Simulation summary

According to r2SCAN meta-GGA, a (100)-oriented surface of ordered Si0.5Ge0.5 (#40) (3.9 Å film, hydrogen-capped) has a nucleus-to-nucleus film thickness excluding hydrogen atoms of 1.958 Å and a minimum pair distance r_min (H atoms omitted) of 2.342 Å.